Calculations on Ba₂PdSn₆ in Amm2, #38 (spin-orbit: if heavy) with Ziman's formula (on r²SCAN's electron-phonon coupling, with PBEsol's spin-orbit correction) yield a phonon-limited TCR at 300 K (r2SCAN, including any SOC correction) of 0.339 % per K.
With Ziman's formula (on r²SCAN's electron-phonon coupling, with PBEsol's spin-orbit correction), we obtain for Na₄HgIn₃ in P4̄m2, #115 a phonon-limited TCR at 300 K (r2SCAN, including any SOC correction) of 0.341 % per K.
With Ziman's formula (on r²SCAN's electron-phonon coupling, with PBEsol's spin-orbit correction), we obtain for CuZn3Te4 in P-43m a phonon-limited TCR at 300 K (r2SCAN, including any SOC correction) of 0.351 % per K.
With Ziman's formula (on r²SCAN's electron-phonon coupling, with PBEsol's spin-orbit correction), we obtain for PtIrTe₃ in R3̄m, #166 a phonon-limited TCR at 300 K (r2SCAN, including any SOC correction) of 0.348 % per K.
Calculations on Ta2C in P-31m with Ziman's formula (on r²SCAN's electron-phonon coupling, with PBEsol's spin-orbit correction) yield a phonon-limited TCR at 300 K (r2SCAN, including any SOC correction) of 0.388 % per K.
Calculations on TlZr₃N₂ in P6₃/mmc, #194 with Ziman's formula (on r²SCAN's electron-phonon coupling, with PBEsol's spin-orbit correction) yield a phonon-limited TCR at 300 K (r2SCAN, including any SOC correction) of 0.399 % per K.
Calculations on BaPdSn3 in I4mm (spin-orbit: if heavy) with Ziman's formula (on r²SCAN's electron-phonon coupling, with PBEsol's spin-orbit correction) yield a phonon-limited TCR at 300 K (r2SCAN, including any SOC correction) of 0.345 % per K.
With Ziman's formula (on r²SCAN's electron-phonon coupling, with PBEsol's spin-orbit correction), we obtain for InSnSb in P3m1 a phonon-limited TCR at 300 K (r2SCAN, including any SOC correction) of 0.342 % per K.